{"formula": "RbBrF6", "sg": "R-3m", "case": "(11-20) surface plane, d_slab = 11.7 Å", "xc": "DFT (LDA)", "remark": "doubtful: it includes the strain energy of another functional's geometry", "surface energy [J/m2]": 0.1}
{"formula": "IrCu2", "sg": "P-3m1", "xc": "DFT-r2SCAN", "density of states within about 0.2 eV of the Fermi level [states/eV per atom]": 0.642, "mean Fermi velocity [10⁵ m/s]": 4.450}
{"formula": "LaPdPb", "sg": "P-62m", "case": "(10-10) surface plane, d_slab = 13.4 Å", "xc": "r²SCAN+rVV10", "surface energy [J/m2]": 1.2}
{"formula": "LaPbSbO6", "sg": "P312", "xc": "SevenNet-l3i5 (machine-learned potential)", "volume [Å³/atom]": 15}
{"formula": "B2 CoGa", "xc": "DFT (LDA)", "density of states within about 0.4 eV of the Fermi level [states/eV per atom]": 0.631}
{"formula": "NiAuSn4", "sg": "P4/mmm", "case": "(101) surface plane, d_slab = 11.2 Å", "xc": "DFT-HSE06", "remark": "doubtful", "density of states within about 0.2 eV of the Fermi level [states/eV per atom]": 0.359}
{"formula": "AgSnSb", "sg": "F-43m", "case": "neutral vacancy on the Sb sublattice, relative to the pure elements, supercell of 24 atoms", "xc": "DFT-HSE06", "remark": "doubtful: it includes the strain energy of another functional's geometry", "formation energy [eV]": 0.9}
{"formula": "Li3PTe4", "sg": "Pmn21", "xc": "DFT-PBEsol", "highest zone-centre vibration of the computed cell [cm⁻¹]": 390.1}
{"formula": "Sc8Ru6CoRh", "sg": "Cmmm", "xc": "SOGGA", "remark": "doubtful: it includes the strain energy of another functional's geometry", "formation energy [eV/atom]": -0.5}
{"formula": "orthorhombic WP2", "case": "Se replacing P (4-fold site), 1 out of 24", "xc": "DFT-r2SCAN", "density of states within about 0.4 eV of the Fermi level [states/eV per atom]": 0.165}
{"formula": "Cd5SeTe4", "sg": "I-4m2", "case": "(100) surface, 9.1 Å film", "xc": "DFT-PBEsol", "ionization potential [eV]": 5.3}
{"formula": "Au2SbTe", "sg": "R-3m", "xc": "DFT-PBEsol", "elastic constant C13 [GPa]": 90.93, "elastic constant C33 [GPa]": 106.2, "elastic constant C44 [GPa]": 50.38, "Poisson's ratio (Hill average)": 0.399, "longitudinal speed of sound in a polycrystal [km/s]": 3.276, "transverse speed of sound in a polycrystal [km/s]": 1.342}
{"formula": "Co4Zn", "sg": "I4/m", "case": "(100) surface plane, d_slab = 8.3 Å", "xc": "DFT-PBEsol", "magnetic moment [μB/atom]": 1.2}
{"formula": "TaNbN2", "sg": "P-6m2", "case": "(11-20) surface plane, d_slab = 5.9 Å", "xc": "DFT-r2SCAN", "mean distance to the nearest neighbour [Å]": 2.107, "distance between the film's outermost nuclei [Å]": 4.241, "shortest distance between two atoms [Å]": 2.035}
{"formula": "Zn2Sn2PSb3", "sg": "C2", "case": "Ga substituting for Zn, 1 in 8", "xc": "DFT-PBEsol", "remark": "doubtful", "substitution energy [eV]": 0.2}
{"formula": "wolframite-type ScNbO4", "sg": "P2/c", "case": "Ni substituting for Sc, 1 in 4", "xc": "PBEsol+SOC", "net spin moment of the cell [μB]": 1.011, "largest spin moment on one atom [μB]": 0.795, "largest orbital moment on one atom, in size [μB]": 0.068}
{"formula": "AlCu", "case": "thin (010)-oriented layer, slab thickness of about 8 Å, indexed in the ordered cell, Al atoms nearest the surface replaced with Ti", "xc": "HISS", "density of states within about 0.2 eV of the Fermi level [states/eV per atom]": 0.358}
{"formula": "NiAl5", "sg": "I4/mcm", "case": "Si replacing Al (10-fold site), 1 out of 40", "xc": "DFT-HSE06", "density of states within about 0.4 eV of the Fermi level [states/eV per atom]": 0.234}
{"formula": "K2PbSSe", "sg": "P21/m", "case": "(010) surface, 6.5 Å film", "xc": "DFT-r2SCAN", "ionization potential [eV]": 4.0}
{"formula": "SrNiS3", "sg": "P63/mmc", "xc": "DFT (LDA)", "density of states within about 0.4 eV of the Fermi level [states/eV per atom]": 0.556}
{"formula": "MgZnGa4O8", "sg": "R3m", "xc": "r²SCAN+D3(BJ)-ATM", "calculated widest gap near the Fermi level [eV]": 2.872, "calculated gap between filled and empty levels [eV]": 2.872, "measured": "Zn0.5Mg0.5Ga2O4 (alloy, spinel, Fd-3m): optical gap 4.75 eV (single crystal, optical absorption)"}
{"formula": "β-Ga2Se3", "xc": "DFT-HSE06", "calculated widest gap near the Fermi level [eV]": 2.106, "calculated gap between filled and empty levels [eV]": 2.106, "measured": "band gap 1.98 eV (β, 300 K, indirect, optical absorption)"}
{"formula": "zinc-blende AlAs", "sg": "F-43m", "case": "(110) surface, 6.0 Å film", "xc": "PBE0@PBE", "ionization potential [eV]": 6.2, "measured": "AlAs (F-43m): ionisation energy 6 eV"}
{"formula": "perovskite YGaO3", "sg": "Pnma", "xc": "optB86b-vdW", "remark": "doubtful: it includes the strain energy of another functional's geometry", "formation energy [eV/atom]": -3.0}
{"formula": "YCuSi", "sg": "Pmmm", "case": "neutral vacancy on the Cu sublattice, relative to the pure elements, supercell of 24 atoms", "xc": "DFT-PBEsol", "formation energy [eV]": 1.5}
{"formula": "CuGaBr4", "sg": "I-4", "case": "Te replacing Br, 1 out of 20", "xc": "DFT-PBEsol", "net spin moment of the cell [μB]": 1}
{"formula": "FrZnI3", "sg": "Cmc21", "xc": "DFT-r2SCAN", "electron effective mass [m_e]": 0.35}
{"formula": "KSnF3", "sg": "R-3", "xc": "DFT-r2SCAN", "hole mass (harmonic mean over directions) [m_e]": 2.354}
{"formula": "Pd5Au2Sb", "sg": "I4/mmm", "case": "(100) surface plane, d_slab = 4.1 Å", "xc": "DFT-r2SCAN", "surface energy [J/m2]": 1.3}
{"formula": "SrCa3O4", "sg": "Pm-3m", "case": "Na substituting for Sr, 1 in 4", "xc": "DFT-PBEsol", "net spin moment of the cell [μB]": 1, "largest spin moment on one atom [μB]": 0.107}
{"formula": "Ca5Ag3", "sg": "Fmmm", "case": "neutral antisite Ca on the Ag sublattice (9-fold site), 32 atoms per supercell", "xc": "DFT-r2SCAN", "mean outward shift of the defect site's first shell of neighbours [Å]": 0.209, "largest shift of a host atom [Å]": 0.261}
{"formula": "Pb3SnSe2Te2", "sg": "P4mm", "case": "neutral antisite Sn on the Pb sublattice (site 2 of 3), relative to the pure elements, supercell of 32 atoms", "xc": "DFT-HSE06", "remark": "doubtful: it includes the strain energy of another functional's geometry", "formation energy [eV]": 0.5}